{"formula": "MnMoSe₃Te", "sg": "Pm", "xc": "r2SCAN+rVV10", "remark": "doubtful: it includes the strain energy of another functional's geometry", "formation energy per atom [eV per atom]": -0.43}
{"formula": "Mn₂Ag₅Ga", "sg": "P2/m", "xc": "DFT-r2SCAN", "formation energy per atom [eV per atom]": 0.03}
{"formula": "ordered CaS₀.₅Se₀.₅", "sg": "I4̄2d", "xc": "DFT-PBEsol", "formation energy per atom [eV per atom]": -1.80}
{"formula": "La₂RhPt₃Si₄", "sg": "P4̄m2", "xc": "PET-OMAD-S (machine-learned potential)", "formation energy per atom [eV per atom]": -1.15}
{"formula": "Pb₃SnSeSTe₂", "sg": "Pm", "case": "Pm ordered phase, 20% dissimilar pairs", "xc": "r2SCAN+rVV10", "remark": "doubtful: it includes the strain energy of another functional's geometry", "formation energy per atom [eV per atom]": -0.53}
{"formula": "Y₂Ag₂ZrSnS₈", "sg": "C2/m", "xc": "DFT-HSE06", "formation energy per atom [eV per atom]": -1.33}
{"formula": "Hf₆IrCo", "sg": "I4/mmm", "xc": "DFT-PBEsol", "formation energy per atom [eV per atom]": -0.34}
{"formula": "Zr3Au2", "sg": "I4/mmm", "xc": "DFT-PBEsol", "formation energy per atom [eV per atom]": -0.43}